Simulation summary

crystal & space group & functional & calculated band gap [eV] \\
\hline
TiMnSr$_{2}$O$_{6}$ & P4/mmm, no. 123 & r²SCAN+U & 0.7 \\
CoMgSc$_{2}$C & P4/mmm, no. 123 & r2SCAN meta-GGA & 0.0 \\
AlGa$_{2}$Au$_{4}$Ca & R$\bar{3}$m, no. 166 & r2SCAN meta-GGA & 0.0 \\
TlCaSCl & R3m & HSE06 hybrid DFT & 3.3 \\
(C$_{4}$H$_{8}$O$_{2}$S$_{2}$)(C$_{4}$H$_{6}$O$_{4}$) & P$\bar{1}$, no. 2 & HSE06 hybrid DFT & 6.0 \\
AlKRb$_{2}$P$_{2}$ & Ibam, no. 72 & r²SCAN+rVV10 & 1.2 \\
Fe$_{2}$CuCl$_{8}$ & C2/m, no. 12 & r²SCAN+U+rVV10 & 1.1 \\
ScMg3Zr2 & C2/m & r2SCAN meta-GGA & 0.0 \\
CaZrO3 & Pbam & HSE06 hybrid DFT & 5.3 \\
ZnHg$_{3}$Rb$_{2}$F$_{12}$ & R$\bar{3}$m, no. 166 & r2SCAN meta-GGA & 0.0 \\
Sn$_{3}$MnBr$_{8}$ & R$\bar{3}$m, no. 166 & HSE06 hybrid DFT & 3.0 \\
AuCoSe$_{4}$ & P2/m, no. 10 & HSE06 hybrid DFT & 0.2 \\
Pa$_{2}$CeO$_{7}$ & R$\bar{3}$m, no. 166 & r2SCAN meta-GGA & 1.6 \\
ZnPd$_{3}$ & Pmmn, no. 59 & r2SCAN meta-GGA & 0.0 \\
ZnAu$_{2}$MgLa & I$\bar{4}$m2, no. 119 & r2SCAN meta-GGA & 0.0 \\
La2Zn7Ga & P-4m2 & r2SCAN meta-GGA & 0.0 \\